With r²SCAN, we obtain for GdScCu4 [Pnnm, #58] (remark: doubtful: it includes the strain energy of another functional's geometry) an energy relative to the Pmna ordering of -1.787 meV atom⁻¹.